Calculated properties

HfTiV2C2N2 in P4/mmm, 1 + 1 superlattice by DFT (PBEsol) => formation energy -1.05 eV/atom